{"compound": "cubic TeZn", "space_group": "F4̄3m", "method": "mBJ", "computed offset of the smallest direct gap above E_g from the modified Becke–Johnson (mBJ) potential [eV]": 0.00}
{"compound": "cubic Fe₂SiTi", "space_group": "Fm3̄m", "method": "mBJ", "computed offset of the smallest direct gap above E_g from the modified Becke–Johnson (mBJ) potential [eV]": 0.05}